Simulation summary

tetragonal ordered ZnSe0.2S0.8 [I-4m2], S vacancy, Wyckoff position 4f (0, 0.5, 0.65); r2SCAN with HSE06 band edges; trap level E_t − E_v (2+/0): 1.50 eV; trap depth E_c − E_t (2+/0): 1.55 eV; trap level E_t − E_v (0/-): 2.66 eV; trap depth E_c − E_t (0/-): 0.39 eV; trap level E_t − E_v (-/2-): 2.69 eV; trap depth E_c − E_t (-/2-): 0.35 eV
trigonal Ca2MgO3 [P-3m1], interstitial O; HSE06; trap level E_t − E_v (+/0): 0.66 eV; trap depth E_c − E_t (+/0): 5.08 eV; trap level E_t − E_v (0/2-): 3.61 eV; trap depth E_c − E_t (0/2-): 2.12 eV
Ag2InGaSe4 [I-4], In vacancy; HSE06; trap level E_t − E_v (2+/+): 0.12 eV; trap depth E_c − E_t (2+/+): 1.06 eV; trap level E_t − E_v (+/0): 0.34 eV; trap depth E_c − E_t (+/0): 0.84 eV; trap level E_t − E_v (2-/3-): 1.03 eV; trap depth E_c − E_t (2-/3-): 0.16 eV
triclinic ZnGa3ON3 [P1], O antisite on the N site, Wyckoff position 1a (0.15, 0.33, 0.44); HSE06; trap level E_t − E_v (+/0): 2.58 eV; trap depth E_c − E_t (+/0): 0.03 eV
tetragonal NaZnP [P4/nmm], Fe-on-Zn substitution; HSE06; trap level E_t − E_v (+/0): 0.18 eV; trap depth E_c − E_t (+/0): 1.59 eV; trap level E_t − E_v (0/-): 1.36 eV; trap depth E_c − E_t (0/-): 0.41 eV
Ba3Ca2Si2N6 [C2/c], Ba vacancy, site 8f at 0.06 0.24 0.99; r2SCAN with HSE06 band edges (remark: further charges may be stable); trap level E_t − E_v (-/2-): 0.76 eV; trap depth E_c − E_t (-/2-): 1.87 eV
monoclinic Sc2GeTe4 [C2/m], N-on-Te substitution, Wyckoff position 4i (0.12, 0, 0.46); HSE06; trap level E_t − E_v (0/-): 0.00 eV; trap depth E_c − E_t (0/-): 0.80 eV
wurtzite aluminium nitride [P63mc], Be-on-Al substitution neighboring a Hf-on-Al substitution; r²SCAN (remark: at or just beyond a band edge in HSE06); trap level E_t − E_v (-/2-): 5.33 eV
α-quartz germanium oxide [P3121], interstitial Li atom; HSE06 (remark: further charges may be stable); trap level E_t − E_v (+/0): 5.43 eV; trap depth E_c − E_t (+/0): 0.16 eV
monoclinic HfO2 [P21/c], vacancy of Hf next to a vacancy of O; r²SCAN; trap level E_t − E_v (2-/3-): 4.30 eV
orthorhombic Sc(TeO3)F [Pnna], O antisite on the F site; HSE06 (remark: further charges may be stable); trap level E_t − E_v (0/-): 0.73 eV; trap depth E_c − E_t (0/-): 3.87 eV
alpha-pentalithium aluminate, Ho-on-Li substitution, 8c (0.17, 0.62, 0.61); r2SCAN with HSE06 band edges (remark: further charges may be stable; 4f levels left out); trap level E_t − E_v (2+/+): 5.03 eV; trap depth E_c − E_t (2+/+): 1.60 eV; trap level E_t − E_v (+/0): 5.76 eV; trap depth E_c − E_t (+/0): 0.87 eV
tetragonal Al2SiTe [I-42d], N-on-Te substitution; r2SCAN+rVV10 with HSE06 band edges; trap level E_t − E_v (0/-): 0.04 eV; trap depth E_c − E_t (0/-): 1.54 eV
monoclinic Cu2HgGeSe2S2 [C2], F-on-S substitution; HSE06; trap level E_t − E_v (+/0): 0.76 eV; trap depth E_c − E_t (+/0): 0.00 eV
Y3ScO6 [Cmc21], O vacancy, site 8b at 0.16 0.01 0.27; DD-RSH-CAM; trap level E_t − E_v (2+/+): 4.40 eV; trap depth E_c − E_t (2+/+): 2.37 eV; trap level E_t − E_v (+/0): 5.12 eV; trap depth E_c − E_t (+/0): 1.66 eV; trap level E_t − E_v (0/-): 5.94 eV; trap depth E_c − E_t (0/-): 0.84 eV
SiO2 [Cc], Al on Si's site, site 4a at 0 0.13 0; DD-RSH-CAM (remark: further charges may be stable); trap level E_t − E_v (0/-): 4.02 eV; trap depth E_c − E_t (0/-): 7.04 eV
C8H7KO2S [P21/c], O vacancy; DD-RSH-CAM; trap level E_t − E_v (2+/+): 1.25 eV; trap depth E_c − E_t (2+/+): 4.80 eV; trap level E_t − E_v (+/0): 2.88 eV; trap depth E_c − E_t (+/0): 3.17 eV; trap level E_t − E_v (0/-): 4.69 eV; trap depth E_c − E_t (0/-): 1.36 eV
monoclinic Sb2AsS2 [C2/m], N-on-S substitution, Wyckoff position 4i (0.4, 0, 0.07); r2SCAN+rVV10 with HSE06 band edges; trap level E_t − E_v (0/-): 0.00 eV; trap depth E_c − E_t (0/-): 0.64 eV
orthorhombic Ca2Al2Hf2O9 [Pbcn], N-on-O substitution, 4c (0, 0.48, 0.25); HSE06; trap level E_t − E_v (+/0): 1.59 eV; trap depth E_c − E_t (+/0): 5.25 eV; trap level E_t − E_v (0/-): 2.50 eV; trap depth E_c − E_t (0/-): 4.34 eV
alpha-germanium monotelluride, Gd-on-Ge substitution; HSE06 (remark: 4f levels left out); trap level E_t − E_v (+/0): 0.73 eV; trap depth E_c − E_t (+/0): 0.00 eV
trigonal Mg2CdO3 [P-3m1], Mg vacancy; HSE06; trap level E_t − E_v (2+/-): 0.79 eV; trap depth E_c − E_t (2+/-): 2.86 eV; trap level E_t − E_v (-/2-): 1.03 eV; trap depth E_c − E_t (-/2-): 2.62 eV
wolframite InTaO4 [P2/c], interstitial Ta; r2SCAN with HSE06 band edges (remark: further charges may be stable); trap level E_t − E_v (5+/3+): 3.11 eV; trap depth E_c − E_t (5+/3+): 2.19 eV; trap level E_t − E_v (3+/2+): 3.94 eV; trap depth E_c − E_t (3+/2+): 1.35 eV; trap level E_t − E_v (2+/+): 4.00 eV; trap depth E_c − E_t (2+/+): 1.30 eV
arsenopyrite-type RuSbS, S vacancy; r2SCAN with HSE06 band edges (remark: further charges may be stable); trap level E_t − E_v (-/2-): 0.89 eV; trap depth E_c − E_t (-/2-): 0.65 eV
BeSnP2 [I-42d], O on P's site; HSE06 (remark: further charges may be stable); trap level E_t − E_v (+/-): 0.69 eV; trap depth E_c − E_t (+/-): 0.95 eV